Calculated properties

At the r2SCAN with semicore states level, an O atom (bonded to 4 Zn at 1.91 to 2.05 Å) in gallium zinc oxide (amorphous, 1 Ga per 2 Zn) (sample 3, generated by quenching, no defect introduced) (remark: such values missed their lab check; a learned potential made the glass) shows a C_Q(¹⁷O) of -1.67 MHz. At the r2SCAN+rVV10//rev-vdW-DF2 level, the loss of one H atom from adsorbed CH2CHCH(CH2)O to the Rh(100) surface, leaving CH2CCH(CH2)O* and H* (remark: not checked against measurements) shows a ΔrE for separately adsorbed species of 0.08 eV.